DFT results

[PBEsol+DMFT] Ni5SiSe2 (I4/mmm), nanosheet, 2 layers thick: calculated band gap = 0.00 eV